Within HSE06-D3(BJ)//r2SCAN+rVV10, the reaction Ga(CH3)2* + F* → Ga vacancy + GaF(CH3)2(g) at a top Ga atom (originally bonded to 5 F) on GaF3 (amorphous) (1.39 nm² supercell) (remark: not checked against measurements; a state may be metastable; one site of one small amorphous model) is found to have a desorption energy of the etch product of 2.15 eV. Within rev-vdW-DF2//r2SCAN+rVV10, the reaction ZnCl* + F* → ZnFCl(g) at the added Zn atom (originally bonded to 5 F) on ZnF2(110) slab with one more ZnF2 unit (1.65 nm² supercell) (remark: not checked against measurements) is found to have a desorption energy of the etch product of 1.60 eV. Within HSE06-D3(BJ)//r2SCAN+rVV10, the reaction GaCl2* + F* → Ga vacancy + GaFCl2(g) at a top Ga atom (originally bonded to 3 F and 2 O) on (010) surface of fluorinated β-Ga2O3, 11.6 F atoms/nm² (1.37 nm² supercell) (remark: not checked against measurements; a state may be metastable; the surface is metastable, as it has a lower form) is found to have a desorption energy of the etch product of 4.13 eV. The reaction Sc(HCOO)* + 2 F* → Sc vacancy + ScF2(HCOO)(g) at a top Sc atom (originally bonded to 5 F) on ScF3(100), fivefold site (1.62 nm² supercell) was studied in rev-vdW-DF2//r2SCAN+rVV10 (remark: not checked against measurements; the vacancy's form may be peculiar to r2SCAN+rVV10), where its desorption energy of the etch product equals 5.35 eV. Within HSE06-D3(BJ)//r2SCAN+rVV10, the reaction Hf(OCH3)* + 3 F* → Hf vacancy + HfF3(OCH3)(g) at a top Hf atom (originally bonded to 6 F) on HfF4(100) slab (1.52 nm² supercell) (remark: not checked against measurements) is found to have a desorption energy of the etch product of 3.64 eV. The reaction AlH3* → Al vacancy + AlH3(g) at a top Al atom (originally bonded to 5 F) on α-AlF3(11-20) (1.39 nm² cell) was studied in r2SCAN+rVV10 (remark: not checked against measurements; a state may be metastable), where its desorption energy of the etch product equals 3.12 eV. The reaction Mg(NH3)2* + 2 Cl* → Mg vacancy + MgCl2(NH3)2(g) at a top Mg atom (originally bonded to 5 Cl) on MgCl2(10-14) slab (1.56 nm² supercell) was studied in r2SCAN+rVV10 (remark: not checked against measurements; a state may be metastable), where its desorption energy of the etch product equals 2.83 eV. The reaction Hf(py)* + 4 F* → Hf vacancy + HfF4(py)(g) (py = pyridine) at a top Hf atom (originally bonded to already come out onto the surface, 6.3 Å from its site, and has 6 F) on fluorinated monoclinic HfO2(-111), with 18.3 F per nm² (in a rebuilt form of the surface, 1.31 nm² cell) was studied in ωB97M-V//r2SCAN+rVV10 (remark: not checked against measurements; the surface has many rebuilt forms, and lower ones may exist; the surface is metastable, as it has a lower form), where its desorption energy of the etch product equals 3.56 eV. The reaction Hf(acac)3* + F* → Hf vacancy + HfF(acac)3(g) at a top Hf atom (originally bonded to already come out onto the surface, 6.3 Å from its site, and has 6 F) on fluorinated monoclinic HfO2(-111), with 18.3 F per nm² (in a rebuilt form of the surface, 1.31 nm² cell) was studied in ωB97M-V//r2SCAN+rVV10 (remark: not checked against measurements; crowded by its periodic images; the surface has many rebuilt forms, and lower ones may exist; the surface is metastable, as it has a lower form), where its desorption energy of the etch product equals 4.63 eV. The reaction NiI2* → Ni vacancy + NiI2(g) at a top Ni atom (originally bonded to 5 Cl) on NiCl2(10-14) slab (1.44 nm² supercell) was studied in RPBE//r2SCAN+rVV10 (remark: not checked against measurements), where its desorption energy of the etch product equals 0.99 eV. The reaction Al(NMe2)* + 2 F* → Al vacancy + AlF2(NMe2)(g) at a top Al atom (originally bonded to 4 F and 2 O) on AlOF (amorphous) (1.39 nm² cell of a rebuilt version of the surface) was studied in ωB97M-V//r2SCAN+rVV10 (remark: not checked against measurements; one site of one small amorphous model), where its desorption energy of the etch product equals 5.58 eV. The reaction LaCl* + 2 F* → La vacancy + LaF2Cl(g) at a top La atom (originally bonded to 9 F) on LaF3(0001) slab (1.33 nm² supercell) was studied in rev-vdW-DF2//r2SCAN+rVV10 (remark: not checked against measurements), where its desorption energy of the etch product equals 5.49 eV. The reaction Zr(acac)* + 3 F* → Zr vacancy + ZrF3(acac)(g) at a top Zr atom (originally bonded to 6 F) on ZrF4(100) in the β phase (1.54 nm² supercell) was studied in r2SCAN+rVV10 (remark: not checked against measurements), where its desorption energy of the etch product equals 4.32 eV. Within rev-vdW-DF2//r2SCAN+rVV10, the reaction Cu(DME)* + 2 Cl* → Cu vacancy + CuCl2(DME)(g) (DME = 1,2-dimethoxyethane) at a top Cu atom (originally bonded to 4 Cl) on CuCl2(001) slab (1.67 nm² supercell) (remark: not checked against measurements; a lower magnetic state may exist; a state may be metastable; its electronic state is in doubt) is found to have a desorption energy of the etch product of 1.84 eV. The reaction Al(NMe2)* + 2 F* → Al vacancy + AlF2(NMe2)(g) at a top Al atom (originally bonded to 3 F and 3 O) on F-terminated α-Al2O3(0001) (10.2 F/nm²) (1.37 nm² cell of a rebuilt version of the surface) was studied in ωB97M-V//r2SCAN+rVV10 (remark: not checked against measurements; the starting site has a lower form; the surface has many rebuilt forms, and lower ones may exist), where its desorption energy of the etch product equals 5.49 eV. Within r2SCAN+rVV10, the reaction Mg(DME)* + 2 F* → Mg vacancy + MgF2(DME)(g) (DME = 1,2-dimethoxyethane) at a top Mg atom (originally bonded to 5 F) on MgF2(110) slab (1.58 nm² supercell) (remark: not checked against measurements) is found to have a desorption energy of the etch product of 6.51 eV.